Crystal & Space group & Case & Theory & Principal component of A(¹⁴N) with the smallest absolute value [MHz] & ¹⁴N principal hyperfine coupling constant (middle by magnitude) [MHz] & ¹⁴N HFC tensor principal value of greatest magnitude [MHz] & Core-polarization correction to the ¹⁴N Fermi-contact hyperfine coupling [MHz] \\
\hline
wurtzite AlN & - & Y_Al–N_i complex, charge +1, spin 1, about C1 symmetry, nucleus: N with 1 N at 1.25 Å, 2 Al at 1.81 to 2.30 Å and 1 Y at 2.31 Å, part of the defect and with the most spin & HSE06 & -10.8 & 22.9 & 34.1 & -25.2 \\
wurtzite GaN & P6_3mc & Cd_Ga–In_Ga complex, charge +1, spin 1, about C1 symmetry, nucleus: N with 3 Ga at 1.94 to 1.96 Å and 1 Cd at 2.19 Å, with the most spin & HSE06 & -1.29 & -3.22 & 28.1 & -11.4 \\